Calculated properties

Q: What does hybrid DFT (HSE06) give for a substitutional silicon impurity at the selenium site in cubic ordered Mg0.25Zn0.75Se (space group P-43m) (alloy with ordered site occupancies) (remark: a further charge may be stable)?
A: The highest stable charge is 4 e.

Task: estimate the harmonic transition-state theory on optB88-vdW//rev-vdW-DF2 result for Mo(C6H6)(CO)3(a) → Mo(C6H6)(CO)2(a) + CO(a) on hydrogen-precovered molybdenum (110) at 11.4 H nm⁻² (supercell area of 1.75 nm²) (remark: the same calculation in rev-vdW-DF2 missed its lab check on clean surfaces' barriers; the barrier may be too high, as the path starts above the reactants' lowest state; only an estimate, as no saddle converged; may be too fast, as any rise to the separated fragments isn't counted).
Answer: log10 of the forward rate constant in s⁻¹ (200 °C) 4.5, log10 of the forward rate constant in s⁻¹ (300 °C) 6.0, log10 of the forward rate constant in s⁻¹ (400 °C) 7.1 and log10 of the reaction probability per collision from the gas (300 °C, if the layer doesn't block it) 0.0

Task: estimate the PBEsol ΔSCF on r2SCAN+rVV10 geometries result for a Cl atom (bonded to Si; accepting an H bond from O) of intact adsorbed Si2Cl6 on hydroxylated monoclinic ZrO2(-111), with 4.5 bridging OH per nm² (coverage 0.75 per nm²) (remark: its lab check passed, but had no case like this; partly dissociated, with a bond stretched by over 18%; a bond of the surface opens).
Answer: core-level Cl 2p3/2 binding energy (from the vacuum level of the adsorbate-free surface, calibrated to one measured line) 203.04 eV

Q: What does harmonic transition-state theory on rev-vdW-DF2 give for the surface reaction CHCHCCC* → CHCHC* + C2* on η2 CuAl(001) (Al/Cu termination, b < c < a setting) (remark: this method missed its lab check on barriers; the surface itself rearranges)?
A: The log10 of the forward rate constant in s⁻¹ (200 °C) is -2.5, the log10 of the forward rate constant in s⁻¹ (300 °C) is 0.2, the log10 of the forward rate constant in s⁻¹ (400 °C) is 2.1 and the log10 of the backward rate constant in s⁻¹ (300 °C, per site at unit coverages) is 7.9.